DFT results

## orthorhombic ScNiB2 (111) surface (Cmcm, #63), non-spin-polarized
r2SCAN results
surface energy: 2.43 J/m2

## Dy2Hf2O7 (Fd-3m), (331) surface
r2SCAN results
surface energy: 1.31 J/m2